DFT results

crystal  symmetry  functional  remark  net magnetic moment μ [μ_B/atom]
Ni3Ta7O20 (nickel tantalum oxide)  No. 65  DFT-r2SCAN  the magnetic order is undecided  0.03
Ta35WN18 (tantalum tungsten nitride)  No. 8  DFT-r2SCAN  -  0.00
B2O6SiSr  No. 148  r²SCAN+rVV10  -  0.00
CuCrO4 (copper(II) chromate)  No. 11  r²SCAN+U+rVV10  -  0.00
ClGaHgS2  No. 4  r²SCAN+rVV10  -  0.00
KTi2Si4O12  C2/m  DFT-r2SCAN  the magnetic order is undecided  0.00
intermetallic Mn3Pd6Pb  No. 123  DFT-r2SCAN  -  0.02
BaCa3Ge10H6La6Mg6Sc4  No. 99  DFT-r2SCAN  the magnetic order is undecided  0.09
CdH2Rb2Te2Zn  No. 11  r²SCAN+rVV10  -  0.00
Zn2PN3  Cmc21  r²SCANh  -  0.00
ZnSiSe  Pmn21  DFT-r2SCAN  -  0.00
Th3Os4Si4 (thorium osmium silicide)  No. 217  DFT-r2SCAN  -  0.00
Al11BLa12O48Sc8  No. 82  DFT-HSE06  -  0.00
NbO28Pa3Si3ThV4  No. 1  DFT-r2SCAN  -  0.00
Cr4F2O5  No. 1  r²SCAN+U+rVV10  -  0.00
ilmenite sodium bismuthate  No. 148  DFT-r2SCAN  -  0.00
Cd3Cu8GaGdGe3Se12Te4  No. 6  DFT-r2SCAN  the magnetic order is undecided  0.22
OP2Sr3  No. 127  DFT-r2SCAN  -  0.00
Ir8NaO48Sr15Ta8  No. 82  DFT-r2SCAN  -  0.00
ZnGeN2 (zinc germanium nitride)  No. 156  DFT-HSE06  -  0.00
orthorhombic lanthanum lutetium oxide  -  DFT-HSE06  -  0.00
CrGeO5  Pc  r²SCAN+rVV10  -  0.00
La32RuTe23 (lanthanum ruthenium telluride)  No. 82  r²SCAN+rVV10  -  0.00
K2S4Se  No. 5  r²SCAN+rVV10  -  0.00